Calculated properties

## Ru-Ti compound RuTi (space group Pm-3m, no. 221), Os atom occupying a Ru lattice site
PBEsol on r2SCAN geometries results
remark: not checked against measurements
solution energy (against bulk Os and bulk Ru): 0.10 eV

## B_i in amorphous Ru₅₀Zr₅₀, optimized from starting points in the largest free-volume pockets, avg. over sites
RPBE on r2SCAN geometries results
remark: not checked against measurements; a learned potential made the glass
solution energy (against bulk B): -0.71 eV
solution energy at the easiest hop's saddle (against bulk B): -0.03 eV

## Mo_i in amorphous Sc₂O₃, q = +1, midgap Fermi level, mean over the most stable site in each supercell
PBEsol on r2SCAN geometries results
remark: not checked against measurements; a learned potential made the glass; charge or spin leaves the guest in some cells
solution energy (against bulk Mo): 2.46 eV
solution energy (against a free Mo atom): -4.66 eV

## vanadium(III) nitride (space group P-6m2, no. 187), Pt atom occupying a N lattice site, chemical-potential range limited by precipitation of the pure elements or by vacancies forming spontaneously, without other compounds as competing phases
optB86b-vdW on r2SCAN geometries results
remark: not checked against measurements; may not be converged with the cell's size
solution energy (V-rich, Pt from bulk Pt): 7.16 eV
solution energy (N-rich, Pt from bulk Pt): 9.89 eV

## PtAl2 (space group Fm-3m), Zn on Al's site, rich limits set by the pure elements or spontaneous vacancies, ignoring other compounds
PBEsol on r2SCAN geometries results
remark: not checked against measurements
solution energy (Pt-rich, Zn from bulk Zn): -0.47 eV
solution energy (Al-rich, Zn from bulk Zn): 0.83 eV

## tantalum heminitride (space group P-31m, no. 162), Bi atom occupying a Ta lattice site
optB86b-vdW on r2SCAN geometries results
remark: not checked against measurements
solution energy (against bulk Bi and bulk Ta): 5.32 eV

## non-crystalline GeSe₂, one Cl2 molecule, lowest-energy interstitial site of one cell, centre 3.14 Å from the nearest pristine host atom, shortest contact with the host Cl···Se 2.93 Å
r2SCAN+rVV10 results
remark: not checked against measurements; a learned potential made the glass; for the intact gas, which may also react with the glass
solution energy (from the free gas, negative if bound): -0.67 eV
zero-point correction to the solution energy: 0.02 eV

## amorphous Ta2O5, one Ne atom, at one cell's lowest site, centred 2.55 Å from the nearest atom of the undisturbed glass, closest contact Ne to O 2.63 Å
PBE0-D3(BJ) on r2SCAN+rVV10 geometries results
remark: not checked against measurements; a learned potential made the glass
solution energy (from the free gas, negative if bound): 0.05 eV

## an extra K atom in amorphous Y2O3, charge +1, Fermi level at mid-gap, mean over cells' lowest sites
PBEsol on r2SCAN geometries results
remark: not checked against measurements; a learned potential made the glass; the glass settled further in some cells
solution energy (against bulk K): -0.27 eV
solution energy (against a free K atom): -1.20 eV

## metallic silver (space group Fm-3m, no. 225), substitutional W atom
optB86b-vdW on r2SCAN geometries results
remark: not checked against measurements
solution energy (against bulk W): 3.33 eV

## extra Ga atom in densified amorphous SiO₂, q = +3, midgap Fermi level, mean over the most stable site in each supercell
DD-PBE0 on r2SCAN geometries results
remark: not checked against measurements; the glass is a bond-switching model
solution energy (against a free Ga atom): 1.30 eV

## WC (space group P-6m2), Sn on C's site
PBEsol on r2SCAN geometries results
remark: not checked against measurements
solution energy (against bulk Sn and diamond): 9.67 eV

## cobalt disilicide (space group Fm-3m, no. 225), Os atom occupying a Co lattice site, chemical-potential range limited by precipitation of the pure elements or by vacancies forming spontaneously, without other compounds as competing phases
RPBE on r2SCAN geometries results
remark: not checked against measurements
solution energy (Co-rich, Os from bulk Os): 1.24 eV
solution energy (Si-rich, Os from bulk Os): 0.00 eV

## Mo2C (space group Pbcn), Be on C's site, rich limits set by the pure elements or spontaneous vacancies, ignoring other compounds
PBEsol on r2SCAN geometries results
remark: not checked against measurements
solution energy (Mo-rich, Be from bulk Be): 1.50 eV
solution energy (C-rich, Be from bulk Be): 2.11 eV

## niobium disilicide (space group P6₂22, no. 180), Ni atom occupying a Si lattice site, chemical-potential range limited by precipitation of the pure elements or by vacancies forming spontaneously, without other compounds as competing phases
optB86b-vdW on r2SCAN geometries results
remark: not checked against measurements
solution energy (Nb-rich, Ni from bulk Ni): 0.07 eV
solution energy (Si-rich, Ni from bulk Ni): 0.87 eV

## zirconium boride (space group P6/mmm, no. 191), Pd atom occupying a B lattice site, chemical-potential range limited by precipitation of the pure elements or by vacancies forming spontaneously, without other compounds as competing phases
optB86b-vdW on r2SCAN geometries results
remark: not checked against measurements; may not be converged with the cell's size
solution energy (Zr-rich, Pd from bulk Pd): 2.39 eV
solution energy (B-rich, Pd from bulk Pd): 3.97 eV

## V2AlC (space group P63/mmc), interstitial Au
r²SCAN results
remark: not checked against measurements
solution energy (against bulk Au): 3.06 eV

## Co_i in amorphous TiSi₂O₆, q = -1, midgap Fermi level, mean over the most stable site in each supercell
r²SCAN results
remark: not checked against measurements; a learned potential made the glass; charge or spin leaves the guest in some cells; an electronic state is unsure
solution energy (against bulk Co): 3.64 eV
solution energy (against a free Co atom): -0.98 eV

## hafnium metal (space group P6₃/mmc, no. 194), substitutional Cd atom
RPBE on r2SCAN geometries results
remark: not checked against measurements
solution energy (against bulk Cd): 0.18 eV

## W2C (space group P-31m), interstitial Ta
r²SCAN results
remark: not checked against measurements; it pushes an atom of W off its site
solution energy (against bulk Ta): 5.27 eV

## iridium monosilicide (space group Pnma, no. 62), Mo atom occupying a Si lattice site
PBEsol on r2SCAN geometries results
remark: not checked against measurements
solution energy (against bulk Mo and bulk Si): 2.77 eV

## molybdenum monophosphide (space group P-6m2, no. 187), one C atom captured by the Mo monovacancy, C coordinated by 3 P and 1 Mo, vacancy formation energy included, C referenced to diamond and removed Mo to elemental Mo
PBEsol on rescaled r2SCAN geometries results
remark: not checked against measurements
solution energy (without zero-point energy): 4.53 eV

## Sn_i in amorphous Ru₅₀Zr₅₀, optimized from starting points in the largest free-volume pockets, avg. over sites
RPBE on r2SCAN geometries results
remark: not checked against measurements; a learned potential made the glass
solution energy (against bulk Sn): -0.24 eV

## TiAlN2 (space group I41/amd), B trapped at a vacancy of Al, B next to 3 N, one Ti atom moved from its own site to a site of Al, including the vacancy's formation, B taken from α-rhombohedral B, removed Al referred to the pure element
RPBE on rescaled r2SCAN geometries results
remark: not checked against measurements
solution energy (without zero-point energy): 2.19 eV